With BEEF-vdW, we obtain for cubic Ca$_6$Cd$_2$N (space group Fm$\bar{3}$m) a mean atomic volume of 29.6 Å3/atom. With PBEsol, we obtain for half-Heusler HfPbPt (space group F$\bar{4}$3m) (remark: without LO-TO splitting) a highest Γ-point phonon frequency of 154 cm-1. Calculations on cubic Ba$_6$O$_8$Sn (space group Fm$\bar{3}$m) with WC yield a lowest optical phonon frequency at Γ (imaginary shown as negative) of 26.27 cm-1. Calculations on HfWO4 (space group P4/nmm) with AM05 yield a mean density of states in a window of roughly ±0.4 eV centred on E$_F$ of 0.698 states/eV per atom. Calculations on PtSi2O4 (space group P21/c) (-3% uniaxial strain along [100], other dimensions held) with rev-vdW-DF2 yield a total energy per atom referenced to zero strain of 13.24 meV/atom and a uniaxial stress (tension positive) of -13.09 GPa. With PBEsol, we obtain for trigonal ordered In$_{0.5}$Al$_{0.5}$Sb (space group P3m1) a formation energy per atom of -0.07 eV atom⁻¹. Calculations on cubic Fe$_6$GeO$_8$ (space group Fm$\bar{3}$m) (under 6 GPa) with AM05 yield a mean atomic volume of 11.3 Å3/atom. With MACE-MPA-0 (machine-learned potential), we obtain for tetragonal HfRb$_4$Se$_4$ (space group I$\bar{4}$2m) (+2.25% biaxial strain in (001), no Poisson relaxation) a total energy per atom referenced to zero strain of 4.852 meV/atom and a mean biaxial stress (tension positive) of 0.668 GPa. With HSE06, we obtain for tetragonal As$_4$Be$_2$PbSn (space group I$\bar{4}$) (under 3 GPa) a theoretical direct band gap of 0.872 eV. With r2SCAN+SOC, we obtain for orthorhombic BaS$_3$Sn (space group Cmcm) a mean atomic volume of 24.8 Å3/atom. With PBEsol, we obtain for GaPdZn₂Zr₈ (space group P422) a mean atomic volume of 19.5 Å3/atom. Calculations on trigonal C$_2$Nb$_3$P$_2$Sc (space group P3m1) ([1$\bar{1}$00] axis strained by +1%, remaining dimensions unchanged) with PBEsol yield a mean density of states in a window of roughly ±0.2 eV centred on E$_F$ of 0.230 states/eV per atom, a total energy per atom referenced to zero strain of 1.476 meV/atom and a uniaxial stress (tension positive) of 3.452 GPa.